{"compound": "diffusion of the pair of substitutional Al and a vacancy on Ti sites along the (011) twin boundary in C54 TiSi2", "system": "a < b < c", "method": "r2SCAN meta-GGA", "remark": "not checked against measurements", "E_segr vs the same defect in bulk TiSi₂ (<0 = bound) [eV]": -1.01}